Simulation summary

* Ni3PdAu3In2 (Cm): PBEsol average volume per atom 15.1 Å3/atom
* Y2CuAl3 (P3m1, no. 156): PET-OMat-S (machine-learned potential) average volume per atom 20.6 Å3/atom
* Hf2TaTe6 (C2/m, no. 12): rVV10 average volume per atom 30.8 Å3/atom
* IrPTe (Pca21): HSE06 average volume per atom 18.3 Å3/atom